Calculated properties

With r²SCAN, we obtain for RbLi2F3 (Pnma, No. 62) an energy of formation of -3.06 eV/atom.
Calculations on tetragonal RbMnF<sub>5</sub> (P4/m, No. 83) with r2SCAN+U yield an energy of formation of -2.74 eV/atom.
With r²SCAN, we obtain for NaMnAsPO7 (P1) an energy of formation of -1.99 eV/atom.
Calculations on CoNi (P63/mmc) with PBE yield an energy of formation of 0.01 eV/atom.
With PBE, we obtain for Ag2BaO4 (I41/a) an energy of formation of -0.95 eV/atom.
Calculations on TlFeSe2 (F222) with r²SCAN yield an energy of formation of -0.46 eV/atom.
With r2SCAN+rVV10, we obtain for tetragonal LiAgGa<sub>2</sub>Te<sub>4</sub> (I-4, No. 82) an energy of formation of -0.51 eV/atom.
With r2SCANh, we obtain for tetragonal Ca<sub>2</sub>LaH<sub>7</sub> (I4/mmm, No. 139) an energy of formation of -0.69 eV/atom.
With r2SCAN+rVV10, we obtain for monoclinic magnesium indium selenide (MgIn<sub>2</sub>Se<sub>4</sub>) (C2/m, No. 12) an energy of formation of -0.92 eV/atom.
With r2SCAN+U, we obtain for Pb2MnSiO6 (R3) an energy of formation of -2.03 eV/atom.
With r²SCAN, we obtain for Th6Ni5Bi5Sb3 (R3m) an energy of formation of -0.56 eV/atom.
Calculations on tetragonal Sr<sub>3</sub>CoO<sub>4</sub>Cl (P4mm, No. 99) with r2SCAN+U yield an energy of formation of -2.52 eV/atom.
Calculations on rhombohedral silver(III) fluoride (AgF<sub>3</sub>) (R-3c, No. 167) with HSE06 yield an energy of formation of -0.92 eV/atom.
With PBE, we obtain for tetragonal NbGa<sub>5</sub> (P4/mmm, No. 123) an energy of formation of -0.13 eV/atom.
Calculations on monoclinic Yb<sub>2</sub>InTaO<sub>6</sub> (P2<sub>1</sub>/c, No. 14) with r²SCAN yield an energy of formation of -2.95 eV/atom.
With r²SCAN, we obtain for Heusler Co<sub>2</sub>TaAl an energy of formation of -0.50 eV/atom.
With r2SCAN+rVV10, we obtain for orthorhombic Ho<sub>2</sub>TeS<sub>2</sub> (Immm, No. 71) an energy of formation of -2.16 eV/atom.
Calculations on orthorhombic IrTeBr (Pmn2<sub>1</sub>, No. 31) with r2SCAN+rVV10 yield an energy of formation of -0.15 eV/atom.
With r²SCAN, we obtain for rhombohedral Cs<sub>2</sub>Os<sub>2</sub>O<sub>9</sub> (R-3m, No. 166) an energy of formation of -1.27 eV/atom.
Calculations on Mg2Ni3Be (R-3m) with r²SCAN yield an energy of formation of -0.22 eV/atom.
Calculations on monoclinic LiCuO<sub>2</sub> (C2/m, No. 12) with r²SCAN yield an energy of formation of -1.25 eV/atom.
Calculations on tetragonal Mn<sub>5</sub>Ni<sub>4</sub>Be<sub>2</sub>Sb (P4/mmm, No. 123) with r2SCAN+rVV10 yield an energy of formation of -0.24 eV/atom.
With r2SCAN+rVV10, we obtain for trigonal K<sub>2</sub>Ac<sub>3</sub>Te<sub>4</sub> (P-3m1, No. 164) an energy of formation of -1.55 eV/atom.
Calculations on orthorhombic LiAgB<sub>2</sub>S<sub>5</sub> (C222<sub>1</sub>, No. 20) with r²SCAN yield an energy of formation of -0.58 eV/atom.